First-principles data

[r²SCAN] Ta₁₈RhGe₁₁ [No. 5], without spin polarization: heat of formation = -0.35 eV atom⁻¹
[r2SCAN+U] Cu₁₅Mg₈CrO₃₂ [No. 12] (remark: the magnetic order is undecided): maximum magnetic moment on an individual atom = 2.34 Bohr magnetons, volume magnetization μ_0M = 0.06 T, lowest energy among non-FM spin configurations, referenced to FM = 0.0 meV per magnetic atom
[r²SCAN] Zr₄AlSnC₂ [No. 187]: G-modulus = 94 GPa, modulus of elasticity = 230 GPa
[r2SCAN+rVV10] Ag₃ZnAl₂ [No. 59]: volume per atom = 15.9 A^3/atom
[r²SCAN] CaAl2P2 [P63/mmc], interstitial H (remark: may include the filling of a band): binding energy of a single interstitial H atom = -0.84 eV
[r2SCAN+U] NiS₂O₆F₂ [No. 147] (remark: the magnetic order is undecided): maximum magnetic moment on an individual atom = 1.76 Bohr magnetons, volume magnetization μ_0M = 0.16 T, lowest energy among non-FM spin configurations, referenced to FM = 0.0 meV per magnetic atom
[r2SCAN+rVV10] epsilon-Ag₂V₄O₁₁: heat of formation = -2.15 eV atom⁻¹
[r²SCAN] perovskite CaHfO₃: heat of formation = -3.65 eV atom⁻¹ [experiment: formation enthalpy = -433 kcal/mol (298 K)]
[r²SCAN] Ti2SnO6 [P-31m], (10-11) surface: adsorption energy of atomic hydrogen on a surface anion = -0.03 eV
[HSE06 with spin-orbit coupling where it matters, at 300 K] Zn₂Ge₂SbP₃ [No. 5]: density of states effective mass of holes calculated with the HSE06 hybrid functional = 0.49 m₀
[r2SCAN+rVV10] Mn₃(PO₄)₂ [No. 14], (10-4) surface: surface energy σ = 0.74 J m⁻²
[r²SCAN] NiRh₃B₃ [No. 62]: incompressibility = 300 GPa
[r2SCAN, against HSE06's band edges] BeCdSi₂As₄ [No. 82], Rh substituting for Si (Rh_Si): E_C − E_D = 1.33 eV, acceptor level above the VBM = 0.92 eV, deepest defect level measured from the nearest band edge = 0.87 eV
[r²SCAN] BaSrCaIn₆O₁₂ [No. 174], (11-20) surface: surface energy σ = 1.08 J m⁻²
[r2SCAN+rVV10] Ge3Se4 [C2/m], (20-1) surface: workfunction = 5.06 eV
[r²SCAN] LaMgSi [No. 139]: magnetic moment per atom = 0.00 μB per atom
[r2SCAN+rVV10] BaLu₂Te₄ [No. 62]: incompressibility = 46 GPa
[r²SCAN] Hf₇N₈ [No. 2]: Wulff shape elongation = 1.01, Wulff shape flatness = 1.04, area fraction of the dominant facet family in the Wulff shape = 31 %, mean surface energy of the equilibrium morphology = 1.651 J m⁻², formation energy E_f of 5 nm NPs = -1.757 eV atom⁻¹, degree of sphericity of the equilibrium crystal habit = 0.83
[PBE0] Ca₇ZnF₁₆ [No. 225]: mass per unit volume = 3.41 g/cm³, E_compound − E_competing phases = 33 meV/atom
[r²SCAN] TbCoSi₂ [No. 63], (110) surface: NH₃ adsorption energy ΔE_ads in the molecular state from r2SCAN = -1.05 eV
[vdW-DF3-opt2] TaTeS [P2/m], (001) surface: workfunction = 4.78 eV
[r²SCAN] LaPdSn₂ [No. 63]: volume per atom = 25.4 A^3/atom
[r²SCAN] GaCr4S8 [F-43m]: volume per atom = 18.5 A^3/atom
[r²SCAN] Ca₆MgAg₂ [No. 71]: incompressibility = 26 GPa
[the study of adsorption in BEEF-vdW (on RPBE's structures)] Ta2AlC MAX phase [P63/mmc], (0001) surface: BEEF-vdW ensemble spread in ΔE_ads(CO) = 0.24 eV
[r2SCAN+rVV10] CaZn₄Te₅ [No. 156]: mass per unit volume = 5.09 g/cm³, E_compound − E_competing phases = 123 meV/atom, E_coh per atom = 2.84 eV atom⁻¹
[r2SCAN+rVV10] MgCr₂F₁₂ [No. 2]: mass per unit volume = 3.35 g/cm³, E_compound − E_competing phases = -3 meV/atom, E_coh per atom = 4.06 eV atom⁻¹
[HSE06] pyrargyrite (Ag₃SbS₃): theoretical band gap = 1.65 eV [experiment: band gap = 1.8 eV (pyrargyrite)]
[PBEsol] TaNb₃C₄ [No. 65]: mass per unit volume = 9.58 g/cm³, E_compound − E_competing phases = 13 meV/atom, density of states at the Fermi energy = 0.34 per eV per atom
[r2SCANh] Hg₃TeS₂ [No. 5]: theoretical lowest direct bandgap = 1.83 eV, theoretical energy gap including spin-orbit interaction = 1.79 eV, mass per unit volume = 7.70 g/cm³, E_compound − E_competing phases = 33 meV/atom
[r2SCAN+rVV10] Li₂HgSiSe₄ [No. 121], (112) surface: surface energy σ = 0.52 J m⁻²
[HSE06] Ag16Zn8TiSi7Se32 [I-4]: heat of formation = -0.54 eV atom⁻¹